DFT results

[ωB97M-V/SMD//B3LYP-D4] the second transition state in the aqueous cleavage of the Ti-O bond of TiF3-OTi(OH)3 (a cluster model of TiO2) by HF2⁻, 3 further explicit waters, etchant at 1 mol/L, a path on which the metal first binds the new group; at this point: Ti-F forms and H transfer: Wiberg bond index of the Ti–O bond to the leaving group = 1.1
[ωB97M-V/SMD//B3LYP-D4] TS1 (Ti(OH)2F-OTi(OH)3 + HF, Ti–O cleavage, TiO2 cluster model, aq.), 3 further explicit waters, etchant at 1 mol/L, a path on which the metal first binds the new group; at this point: Ti-F forms: Wiberg bond index of the Ti–O bond to the leaving group = 0.96, IAO net charge q(Ti) of the central atom = 1.56 e, intrinsic atomic orbital (IAO) charge of the departing oxygen = -0.71 e, Wiberg bond index of the forming Ti–F bond = 0.08
[ωB97M-V/SMD//B3LYP-D4] intermediate 1 in the scission of the Ti-O bond of TiO2 (cluster model Ti(OH)3-OTi(OH)3) by the HF2⁻ anion in an aqueous medium, 4 further explicit waters, etchant at 1 mol/L, a path on which the metal first binds the new group; at this point: with the bond whole and a new group other than water on the metal: Wiberg bond index of the Ti–O bond to the leaving group = 0.74, IAO net charge q(Ti) of the central atom = 1.50 e, intrinsic atomic orbital (IAO) charge of the departing oxygen = -0.74 e, Ti-F WBO (newly formed bond) = 0.64
[ωB97M-V/SMD//B3LYP-D4] third intermediate in the aqueous cleavage of the Ti-O bond of Ti(OH)2F-OTi(OH)3 (a cluster model of TiO2) by H2O2 (keeping its O-O bond), 3 further explicit waters, etchant at 1 mol/L, a path on which the metal first binds the new group; at this point: with the bond whole and a new group other than water on the metal: Wiberg bond index of the Ti–O bond to the leaving group = 0.51, intrinsic atomic orbital (IAO) charge of the departing oxygen = -0.82 e